Computed values

formula  symmetry  system  method  remark  result
In2Sc3AlN6  Cm  -  GGA-PBEsol  -  average nearest-neighbor distance around Sc (CN = 4) 2.098 Å
trigonal CaCd2Sb2  P-3m1  (10-11) surface, slab thickness = 10.6 Å  PBE+D3(BJ)  doubtful: it includes the strain energy of another functional's geometry  surface formation energy 0.78 J/m^2
orthorhombic Co3Pd  Imm2  (100) surface, slab thickness = 5.1 Å  GGA-PBEsol  -  density of states within about 0.2 eV of the Fermi energy 1.249 states/eV per atom; electron spin polarization in an energy window around E_F -74.06 %; maximum site-projected spin moment 1.998 μ_B
hexagonal WMoSe2Te2  P-6m2  Se-site S, substitution level 1/8  SevenNet-0 (machine-learned potential)  doubtful: it includes the strain energy of another functional's geometry  energy of substitution -0.22 eV